{"compound": "a Ge vacancy near the interface of SiO2 on Si0.75Ge0.25(001) strained to Si", "system": "7.7 Å into the Si0.75Ge0.25 from interface 1, at a site bonded to 1 Ge + 3 Si", "method": "r²SCAN", "remark": "one site in one model; one charge is only metastable; the same calculation in HSE06 missed its lab check", "defect transition level (+1/0) above EV of Si₀.₇₅Ge₀.₂₅ [eV]": -0.15}
{"compound": "interstitial O at the coincidence interface of Si-terminated NiSi2(111) with Ti-terminated TiN(111)", "system": "Γ = 1/0.88 atoms/nm², 7:12 interface supercell, twisted by 10.9°, TiN lattice strained -2.8% and -2.8%", "method": "RPBE", "remark": "the same calculation in r2SCAN missed its lab check; an idealized interface, with no sites tried inside the TiN; the conductor would break within itself first", "Rice-Wang embrittlement energy per solute atom, signed negative for embrittlers and positive for cohesion enhancers, solute ending up on the NiSi₂ fracture surface [eV]": 0.22}
{"compound": "amorphous InGaO_x (In/Ga = 2/1)", "system": "Ga atom (neighbours O at 1.87, 1.89, 1.95 and 1.98 Å; H at 1.93 Å; nearest metal In at 3.03 Å; 1.93 Å from the defect) at an O vacancy holding one H (charge -1; as H on metal; the missing O was bonded to 3 In and 1 Ga; nearest metals In at 1.7 Å, Ga at 2.2 Å, In at 2.2 Å, Ga at 2.5 Å and Ga at 3.5 Å)", "method": "LAK ΔSCF on r2SCAN geometries", "remark": "not checked against measurements; a learned potential made the glass; metals trap two of the electrons, and in HSE06 such forms are almost never as stable as charge +1; without the cell's charged background, about 0.2 eV higher per unit of positive charge", "ΔEB(Ga 2p) with respect to the pristine-film Ga average [eV]": 0.16}
{"compound": "the reaction CO* → C* + O* on Si-terminated CoSi2(111) precovered with 3.6 CO per nm²", "system": "1.12 nm² cell", "method": "harmonic transition-state theory on optB88-vdW//rev-vdW-DF2", "remark": "the same calculation in rev-vdW-DF2 missed its lab check on clean surfaces' barriers", "log10(k1/s⁻¹), forward step, T = 200 °C": -9.2, "log10(k1/s⁻¹), forward step, T = 300 °C": -5.5, "log10(k1/s⁻¹), forward step, T = 400 °C": -2.9, "log₁₀(k_−1/s⁻¹), reverse step, per site with θ = 1 for each reacting adsorbate, T = 300 °C": 8.6, "log10 of the reactive sticking coefficient at 300 °C, neglecting site blocking by the layer": -14.5}
{"compound": "bare r-TiO₂(110) (rutile phase)", "system": "adsorbed product of the step HfCl4 → HfCl3* + Cl*, θ = 0.87 nm⁻²", "method": "r2SCAN on r2SCAN+rVV10 geometries", "remark": "the product may have lower forms", "E_vac(with adsorbate) − E_vac(without adsorbate) [eV]": 0.47}
{"compound": "isolated system of one neutral rubidium atom and one neutral niobium atom", "system": "lowest-energy electronic solution found, vs. two non-interacting atoms", "method": "scalar-relativistic LDA", "remark": "not checked against measurements", "interatomic potential at 2.2 Å [eV]": 0.580, "interatomic potential at 2.4 Å [eV]": -0.343, "interatomic potential at 2.6 Å [eV]": -0.783, "interatomic potential at 2.8 Å [eV]": -0.966}
{"compound": "Rh(CH₂CHCH₂)₃/Si₂H₆ thermal ALD process for RhSi on Si-terminated RhSi(011) (MnP type, b < a < c setting)", "system": "doses: 10 Pa for 2 s then 100 Pa for 10 s, with 5 s purges", "method": "a mean-field microkinetic model on r2SCAN+rVV10//rev-vdW-DF2 (worse than guessing on published processes)", "remark": "this model missed its lab check; growth from the precursor alone may be false; the precursor already loosens a ligand as it lands; the model has no sink for the precursor's carbon, so any that stays limits growth; unlimited, CVD-like growth from an endless supply of gas, with solid C favoured", "net growth per cycle (GPC) of Rh at 400 °C [atoms/nm²]": 4.1, "net growth per cycle (GPC) of Si at 400 °C [atoms/nm²]": 5.5}
{"compound": "a-InGaZnO (In:Ga:Zn = 1:3:2)", "system": "In atom (bonded to 6 O; 3.04 Å from the defect) at interstitial H (charge -1; as H on metal; nearest metals Zn at 1.6 Å, Ga at 2.2 Å, Zn at 2.7 Å, Ga at 2.9 Å and In at 3.0 Å)", "method": "LAK on r2SCAN geometries", "remark": "such values missed their lab check, which had only other elements; a learned potential made the glass; usually not the lowest form at this charge", "C_Q(¹¹⁵In) [MHz]": 185}
{"compound": "α-cristobalite SiO₂(101) surface with 4.9 single silanols/nm²", "system": "etch step (*O)3Si(OH) + H2O(g) + NH3(g) → (*O)2Si(OH)2 + *OH + NH3(g) (H2O breaking the Si-O back bond, with NH3 as the proton's relay), lateral cell size: 1.63 nm²", "method": "rev-vdW-DF2//r2SCAN+rVV10", "remark": "not checked against measurements; a better way to the gas may need less", "desorption energy E_des of the volatile product [eV]": 0.68}
{"compound": "Ruddlesden-Popper form of Sr₂TiO₄", "system": "(001)-oriented film under -0.5% biaxial strain, space group I4/mmm, axes of the ideal Ruddlesden-Popper cell with a ≤ b, single domain, 0 K, constant strain", "method": "PBEsol", "remark": "the same calculation in r2SCAN+rVV10 missed its lab check", "out-of-plane εr between E = −1 and +1 MV/cm": 20.5, "electric-field-induced polarisation normal to the film plane at 1 MV/cm [μC/cm²]": 1.73, "ESD (1 MV/cm, field normal to film) [J/cm³]": 0.87}
{"compound": "the reaction CH3CH2CH2CH3* → CH3CH2CH2CH2* + H* on Ir(211)", "method": "RPBE//rev-vdW-DF2", "remark": "the reactant is unbound in this method, so this means little", "transition-state energy relative to the adsorbed reactant [eV]": 0.47}
{"compound": "C₆H₆* on W(110)", "system": "periodic surface cell of 1.78 square nanometres", "method": "rev-vdW-DF2", "Φ at 2.2 adsorbates per nm² [eV]": 3.62, "mean Bader partial charge summed over each adsorbate, at 2.2 adsorbates per square nanometer [e]": -1.14, "Φ at 2.8 adsorbates per nm² [eV]": 3.51, "mean Bader partial charge summed over each adsorbate, at 2.8 adsorbates per square nanometer [e]": -1.19}
{"compound": "the reaction CH2NCHC* → CHNCHC* + H* on Co/Si-terminated CoSi(100)", "method": "r2SCAN+rVV10//rev-vdW-DF2", "remark": "the same calculation in rev-vdW-DF2 missed its lab check; the slab's lower magnetic state isn't used", "transition-state energy relative to the adsorbed reactant [eV]": 0.79}
{"compound": "Rh(CH₂CHCH₂)₂(CH₂CHCH)* → Rh(CH₂CHCH₂)₂* + CH₂CHCH* on Al/Rh-terminated RhAl(110)", "method": "RPBE//rev-vdW-DF2", "remark": "this method puts whole depositions too far uphill", "surface reaction energy ΔE, each adsorbate in its own cell [eV]": -0.38}
{"compound": "interstitial O in amorphous InGaZnO4", "system": "at a site where it rests at charge 0 as a peroxide ion, with O bonded to Ga at 1.91 Å, In at 2.13 Å, and O bonded to In at 2.19 Å, In at 2.33 Å", "method": "r²SCAN", "remark": "a learned potential made the glass; not checked against measurements, and a related check on crystals missed; a single hole may be bound too weakly; one site in one model; includes a lasting rearrangement of the glass", "effective electron correlation energy (U) [eV]": -0.15}
{"compound": "gas-phase reaction MoO2Br2 + SiF(OH)(OSiH3)2 → MoO(OSiF(OSiH3)2)(OH)Br2", "system": "second reactant: a molecular model of a silanol beside a fluoride; surface modeled: silica", "method": "PW6B95-D3(BJ)//ωB97X-D3(BJ)", "remark": "not checked against measurements", "molar reaction enthalpy ΔrH at T = 298 K [kJ mol⁻¹]": -30.5}
{"compound": "Cu", "space_group": "Fm3̄m", "system": "large monolayer-high island on the (100) surface, 0 K equilibrium island shape based on [010]- and [011]-oriented steps, unreconstructed", "method": "LDA on rescaled PBEsol geometries", "remark": "the same calculation in r2SCAN+rVV10 missed its lab check", "island width ratio w_max/w_min": 1.37, "island perimeter fraction of [010]-oriented steps [%]": 4, "island perimeter fraction of [011]-oriented steps [%]": 96}
{"compound": "ZnF₂(110) facet", "system": "ligand transfer F* + SiCl4 → Cl* + SiFCl3, which hands Cl to a top Zn atom (originally bonded to 5 F), in-plane supercell area: 1.65 nm2", "method": "transition-state theory on r2SCAN+rVV10", "remark": "this method missed its lab check on barriers", "log10 of the rate per vacant site in s⁻¹ for barrier crossing from the gas phase, 1 Torr and 150 °C": 2.2, "log10 of the rate per vacant site in s⁻¹ for barrier crossing from the gas phase, 1 Torr and 250 °C": 1.9, "log10 of the rate per vacant site in s⁻¹ for barrier crossing from the gas phase, 1 Torr and 350 °C": 1.8, "log10 of the unimolecular rate constant in s⁻¹ at 150 °C, adsorbed state to transition state": 4.3, "log10 of the unimolecular rate constant in s⁻¹ at 250 °C, adsorbed state to transition state": 5.8, "log10 of the unimolecular rate constant in s⁻¹ at 350 °C, adsorbed state to transition state": 6.8}
{"compound": "hydroxylated (010) surface of β-Ga₂O₃ with OH densities of 5.8 nm⁻² (terminal) and 5.8 nm⁻² (bridging)", "system": "surface O atom (bonded to H and Ga, and to Ga of the adsorbate; 0.3 Å below the adsorbate-free surface's top heavy atom) beside the adsorbed product of the step O-H* + GaMe3 → O-GaMe2* + CH4, θ = 0.73 nm⁻²", "method": "r2SCAN ΔSCF on r2SCAN+rVV10 geometries", "remark": "its lab check passed, but had no case like this; the product may have lower forms", "O 1s core-electron binding energy (CEBE) from the adsorbate-free substrate's vacuum level on a scale anchored to one measured line [eV]": 537.44, "binding energy offset of the oxygen 1s photoemission peak from the substrate's own peak [eV]": 1.70, "initial-state component of the O 1s binding energy shift with respect to the substrate line [eV]": 0.78, "final-state (screening) contribution to the O 1s binding energy shift from the substrate line [eV]": 0.92}
{"compound": "monoclinic (P21/c) Hf0.5Zr0.5O2 with Gd on 6.25% of the cation sites and F on 3.12% of the anion sites", "system": "stress-free, one quasi-random Hf15Zr15Gd2O62F2 cell", "method": "r2SCAN+rVV10", "remark": "not checked against measurements", "energy relative to the polar orthorhombic Pca2_1 phase [meV per formula unit]": -28.6}
{"compound": "C1 Ta1", "space_group": "Fm3̄m", "system": "Li diffusion by exchange with a vacancy, Ta-site substitutional–vacancy pair, vacancy also on the Ta site", "method": "r²SCAN", "remark": "not checked against measurements; the lowest pair isn't fully relaxed; activation energies built on it missed their lab check", "migration barrier in all three dimensions [eV]": 4.67, "maximum saddle-point energy of the dopant-moving jumps, with the lowest dopant–vacancy pair as zero [eV]": 2.07}
{"compound": "a-InGaZnO (In:Ga:Zn = 1:4:1)", "system": "O atom (bonded to 3 Ga; 2.75 Å from the defect) at an O vacancy (charge +2; the missing O was bonded to 1 In and 2 Ga; nearest metals Ga at 2.1 Å, Ga at 2.3 Å, Ga at 2.5 Å, In at 2.9 Å and Ga at 2.9 Å)", "method": "r²SCAN", "remark": "such values missed their lab check; a learned potential made the glass", "¹⁷O NMR quadrupolar coupling parameter C_Q [MHz]": 5.72, "electric field gradient asymmetry parameter": 0.46}
{"compound": "β-Si3N4(0001) with 6.0 NH2 and 6.0 NH per nm²", "system": "band of the bend of NH bonded to two Si (the higher in wavenumber of 2 such; 2 modes per cell) at the reacting site before the step N-H* + MoCl5 → N-MoCl4* + HCl, 1.5 nm² cell", "method": "r2SCAN+rVV10", "remark": "such values missed their lab check in r2SCAN+rVV10", "harmonic wave number of the lowest-energy mode in the band [cm^-1]": 1211, "ν̃_harm of the band's highest-wavenumber component [cm^-1]": 1227, "harmonic vibrational wavenumber for light polarised along the surface normal [cm^-1]": 1226, "harmonic vibrational wavenumber for polarisation in the surface plane [cm^-1]": 1216}
{"compound": "amorphous InZnO_x (In/Zn = 1/5)", "system": "Zn atom (neighbours O at 1.87, 1.94, 1.94 and 2.08 Å; nearest metal Zn at 2.68 Å), non-defective cell, melt-quench realization 1", "method": "HSE06 ΔSCF on r2SCAN geometries", "remark": "not checked against measurements; a learned potential made the glass", "ΔEB(Zn 2p) with respect to the pristine-film Zn average [eV]": -0.21}
{"compound": "La-substituted wurtzite Al₀.₆₇Sc₀.₃₃N (8.33% cation-site substitution)", "system": "(0001) monodomain film, in-plane biaxial strain +3%, a single quasi-random Al₂₈Sc₁₆La₄N₄₈ configuration", "method": "LDA", "remark": "the same calculation in r2SCAN+rVV10 missed its lab check", "clamped-film piezoelectric coefficient d33,f along the film normal [pm/V]": 22.03}
{"compound": "Mo5 Si3", "space_group": "I4/mcm", "system": "Si on the Mo site (Si_Mo), Wyckoff multiplicity 4, site symmetry -42m", "method": "r2SCAN + dilute-defect thermodynamics", "remark": "not checked against measurements", "E_f^eff (300 °C, stoichiometric) [eV]": 1.70, "Arrhenius formation energy at 300 °C in Mo-rich material (0.2 at.% excess Mo) [eV]": 2.83, "Arrhenius formation energy at 300 °C in Si-rich material (0.2 at.% excess Si) [eV]": 0.00}
{"compound": "the gas-phase reaction SnMe3(NHMe) → SnHMe3 + HN=CH2", "method": "transition-state theory on ωB97M(2)//PBE0-D3(BJ)", "remark": "not checked against measurements", "log10 of the first-order rate coefficient at the high-pressure limit, in s⁻¹, at 200 °C": -16.5, "log10 of the first-order rate coefficient at the high-pressure limit, in s⁻¹, at 300 °C": -11.3, "log10 of the first-order rate coefficient at the high-pressure limit, in s⁻¹, at 400 °C": -7.7}
{"compound": "Fe-doped, O-deficient tetragonal HfO₂ (P42/nmc) with Fe on 6.25% of cation sites and compensating vacancies on 1.56% of O sites", "system": "stress-free, Hf₃₀Fe₂O₆₃ SQS supercell, one configuration", "method": "HSE06 on r2SCAN+rVV10 geometries", "remark": "not checked against measurements; the tetragonal cell is distorted, and is tetragonal only on average", "computed band-gap energy (counting any defect levels) [eV]": 4.07}
{"compound": "the reaction CH2C(O)CC(C)O* → CHC(O)CC(C)O* + H* on Mo(321)", "method": "harmonic transition-state theory on RPBE//rev-vdW-DF2", "log10(k1/s⁻¹), forward step, T = 200 °C": 10.0, "log10(k1/s⁻¹), forward step, T = 300 °C": 10.5, "log10(k1/s⁻¹), forward step, T = 400 °C": 10.9, "log₁₀(k_−1/s⁻¹), reverse step, per site with θ = 1 for each reacting adsorbate, T = 300 °C": 4.2}
{"compound": "Cu₂O(100) with 5.6×10¹⁴ cm⁻² bridging OH (copper native oxide model)", "system": "reaction Ru(tmm)(CO)3 → Ru(tmm)(CO)2* + CO (Ru(tmm)(CO)3 = tricarbonyl(trimethylenemethane)ruthenium) at a full inhibitor layer of bis(dimethylamino)dimethylsilane (bound by SiMe2(NMe2)2 + H* → SiC4H12N* + C2H7N; 1.4 per nm²), 1.43 nm² periodic slab model", "method": "r2SCAN+rVV10", "dTS(Ru–O), reacting atoms [Å]": 2.85, "dTS(Ru–C), reacting atoms [Å]": 3.18}
{"compound": "gaseous GeEt", "system": "name: ethylgermanium", "method": "binary-encounter-Bethe (BEB) theory on Hartree-Fock orbitals with an ωB97M-V threshold", "remark": "not checked against measurements", "peak value of the total electron ionisation cross-section Q_ion [Å²]": 10.0, "E(σ_max) for electron-impact ionization [eV]": 60}
{"compound": "Tl5 Y3", "space_group": "Cmcm", "system": "after r2SCAN structural relaxation, unit cell with b < a < c", "method": "PBEsol", "vF (Fermi-surface average) [×10⁵ m/s]": 4.60}